r²SCAN gives Ho4Ga2AlSi2 in Cmcm (remark: 4f moments left out; the magnetic order is undecided) a maximum atomic magnetic moment μ_max of 0.11 μB, a saturation magnetisation μ_0M_s of 0.02 T and a spin polarization ratio at the Fermi energy (absolute value) of 27 %.
HSE predicts that Cs2KMg3P3 in P4/nmm, No. 129 has a computed bandgap energy of 2.02 eV.